optB88-vdW predicts that a neutral aluminum-site vacancy (V_{Al}) (site 1 of 2) in Al3HfNiRh2Zr2 [Cm, No. 8] (vs. pure elements, 27 atoms/cell) (remark: doubtful: it includes the strain energy of another functional's geometry) has a formation energy of 2.6 eV.